Simulation summary

Al2SiO5 (C2/c, No. 15); GGA-PBEsol; relative energy E_rel (reference: P-1 structure): 54.03 meV per atom